Calculated properties

LDA predicts that Ba₂HfTaO₆ in P4/mmm has a density of electronic states g(E) within roughly 0.2 eV on either side of the Fermi level of 0.218 states/eV per atom. GGA-PBEsol predicts that chromous sulfide (CrS) in P6₃/mmc (in the CrSe lattice) has a net magnetic moment μ of 1.81 μB/atom. r²SCAN predicts that FeGaSi2 in Cmcm has a volume per atom of 13.0 Å³ per atom. PET-OMat-S+D3(BJ) (machine-learned potential) gives Cu₃NbSe₃Te in R3m a lowest zone-centre optic mode frequency (negative when imaginary) of 68.15 cm⁻¹. PET-OMAD-S (machine-learned potential) gives Y₃HfN₄ in Cmmm a formation enthalpy of -1.94 eV/atom. GGA-PBEsol predicts that orthorhombic YbFeO3 in Pnma (remark: doubtful) has a formation enthalpy of -2.26 eV/atom. LDA gives Ta6W5Nb in Immm a density of electronic states g(E) within roughly 0.4 eV on either side of the Fermi level of 0.869 states/eV per atom. HSE predicts that Cd3PbS3Se in Amm2 has a calculated lowest direct bandgap of 2.455 eV, a directionally averaged hole effective mass (harmonic mean) of 0.865 m₀ and a 50th-percentile optical transition energy of 5.981 eV.